Task: estimate the harmonic transition-state theory on r2SCAN+rVV10//rev-vdW-DF2 result for the dissociation step CCHC(ad) → CHC(ad) + C(ad) on a C54-TiSi2(131) slab terminated by Si and Ti atoms (lattice constants a < b < c) (remark: the same calculation in rev-vdW-DF2 missed its lab check on barriers; the surface itself rearranges; the barrier may be too low, as DFT didn't follow the whole path).
Answer: 300 °C reverse rate constant per site at unit coverages, log10(k/s⁻¹) 4.4

Task: estimate the harmonic transition-state theory on r2SCAN+rVV10//rev-vdW-DF2 result for the reaction hfac* + HI* → Hhfac* + I* on Ru(0001) (Hhfac: hexafluoroacetylacetone (enol), hfac: hexafluoroacetylacetonate) (remark: the same calculation in rev-vdW-DF2 missed its lab check on barriers).
Answer: 300 °C reverse rate constant per site at unit coverages, log10(k/s⁻¹) -2.9

Task: estimate the harmonic transition-state theory on optB88-vdW//rev-vdW-DF2 result for the dissociation of AlH2(hfac)* into AlH2* and hfac* on Rh(111) (hfac: hexafluoroacetylacetonate) (remark: the same calculation in rev-vdW-DF2 missed its lab check on barriers; a bond is so stretched that an adsorbate may be little more than its pieces; only an estimate, as no saddle converged).
Answer: 300 °C reverse rate constant per site at unit coverages, log10(k/s⁻¹) 8.9

Q: What does harmonic transition-state theory on RPBE//rev-vdW-DF2 give for the reaction CH* → C* + H* on Mo(110) precovered with 10.7 O per nm² (1.12 nm² cell) (remark: the layer rearranges into a lower form than its reference; the layer has a lower arrangement that the search missed; the layer rearranges into a higher form than its reference, and a lower one may exist)?
A: The 300 °C reverse rate constant per site at unit coverages, log10(k/s⁻¹) is 3.5.